Computed values

CsCu2P [#129] by HSE06 hybrid DFT => calculated energy band gap 0.89 eV
LiB5C [P212121] by r2SCAN+rVV10 => calculated energy band gap 1.65 eV
CuAlSn2P4 [#82] by HSE06 hybrid DFT => calculated energy band gap 1.51 eV
Zr2SbN [#194] by r2SCAN+rVV10 => calculated energy band gap 0.00 eV